Computed values

Formula  System  Functional  Remark  Result
substitutional Al on an In site with added H near the amorphous HfO2/amorphous In3GaZn2O8 interface  3.3 angstroms inside the In3GaZn2O8 (amorphous) from interface 1  HSE06  one site in one model; the glass itself may hold the carrier; includes a wider rearrangement of the stack; its depth differs with its charge; this method missed its lab check  Fermi level above the amorphous In3GaZn2O8 VBM at which charge states +3 and +1 have equal formation energy 0.59 eV
near-interfacial V_In defect containing 2 added H atoms, a-Al2O3 on a-In3GaZn2O8  2.3 angstroms inside the In3GaZn2O8 (amorphous) from interface 1  TASK  one site in one model; one charge is only metastable; the glass itself may hold the carrier; the same calculation in HSE06 missed its lab check  Fermi level above the amorphous In3GaZn2O8 VBM at which charge states +2 and +1 have equal formation energy -0.14 eV; Fermi level above the amorphous In3GaZn2O8 VBM at which charge states 0 and -1 have equal formation energy -0.22 eV